First-principles data

Ti$_{2}$AlN (P6$_{3}$/mmc), Si diffusing by the vacancy mechanism, substituting for Al, as a complex with a vacant Al site; PBEsol on r²SCAN geometries (remark: the same calculation in r2SCAN missed its lab check); extrinsic diffusion activation energy (fixed vacancy concentration): 0.66 eV
MoP (P-6m2), Ru migration by the vacancy mechanism, on Mo's site, paired with a vacancy of Mo; PBEsol on r²SCAN geometries (remark: the same calculation in r2SCAN missed its lab check; a structure wasn't relaxed in its final electronic state; a saddle isn't fully relaxed); extrinsic diffusion activation energy (fixed vacancy concentration): 3.91 eV
HfN (Fm-3m), Al migration by the vacancy mechanism, on Hf's site, paired with a vacancy of Hf; PBEsol on r²SCAN geometries (remark: the same calculation in r2SCAN missed its lab check); extrinsic diffusion activation energy (fixed vacancy concentration): 4.21 eV
tantalum carbide (Fm$\bar{3}$m), Au diffusing by the vacancy mechanism, substituting for C, as a complex with a vacant C site; RPBE on r²SCAN geometries (remark: the same calculation in r2SCAN missed its lab check); extrinsic diffusion activation energy (fixed vacancy concentration): 3.16 eV